Computed values

When O3 Pb1 Zr1 [Amm2, #38] is calculated with r2SCAN, the energy per atom referenced to the Pbam structure is 7.80 meV per atom.
We ran AM05 on Zn₂SiO₄-II (remark: doubtful: it includes the strain energy of another functional's geometry) and found that its energy per atom referenced to the Pbam structure is -132.2 meV per atom.
When inverse spinel Cd₂SnO₄ [Imma, #74] is calculated with LDA (remark: doubtful: it includes the strain energy of another functional's geometry), the energy per atom referenced to the Pbam structure is 27.01 meV per atom.